DFT results

At the r²SCAN level, a Ga atom (bonded to 4 O; 3.21 Å from the defect) at interstitial H (charge -1; as H on metal; nearest metals Zn at 1.7 Å, Zn at 1.7 Å, Zn at 2.4 Å, Zn at 2.5 Å and Zn at 3.0 Å) in amorphous InGaZnO4 cooled from the melt at 270 K/ps (remark: not checked against measurements; a learned potential made the glass; usually not the lowest form at this charge; without the cell's charged background, about 0.2 eV higher per unit of positive charge; with the core hole its sign may differ) shows a Ga 1s BE shift (initial state only) vs. mean Ga BE of the defect-free film of 0.10 eV and a Ga 1s binding energy shift without final-state effects, relative to the same atom in the absence of the defect of -0.23 eV.